Calculated properties

Compound; System; Theory; Remark; ΔΔE_ads vs. clean surface (positive = weaker binding) [eV]
Ru(CO)5 adsorbed on Ru(0001) with an H precoverage of 10.1 nm⁻²; supercell area of 1.59 nm²; optB88-vdW//rev-vdW-DF2; "the same calculation in rev-vdW-DF2 missed its lab check on clean surfaces; a ligand is bound by another atom than usual; an adsorbed state may be short-lived; it may split as it lands; the search may have missed a lower arrangement of the layer"; 0.58
CH3 adsorbed on the (211) face of iridium with an existing adlayer of 1.6 EtCp/nm²; supercell area of 1.82 nm²; optB88-vdW//rev-vdW-DF2; "the same calculation in rev-vdW-DF2 missed its lab check on clean surfaces; the clean surface's cell may differ in width"; 0.09